Calculated properties

With r²SCAN+rVV10, we obtain for acetylacetone (enol) adsorbed on aminated monoclinic HfO2(001), with 3.8 bridging NH2 and 3.8 bridging OH per nm² (coverage 0.95 per nm², reacted: split into C5H7O2 (on Hf) and H (on N), 1 O-H bond opened) (remark: not checked against measurements; the surface is metastable, as it has a lower form; other products may be lower) an E_ads for reactive adsorption from the gas phase (negative if exothermic) of -1.90 eV.

With HSE06-D3//r²SCAN+rVV10, we obtain for atomic S adsorbed on α-cristobalite SiO2(101) with 2.4 OSiMe3 and 2.4 OH per nm² (coverage 0.61 per nm², reacted: CH3S (with CH3 from the surface, on Si)) (remark: not checked against measurements; one of several forms of this termination; other products may be lower) an E_ads for reactive adsorption from the gas phase (negative if exothermic) of -3.32 eV.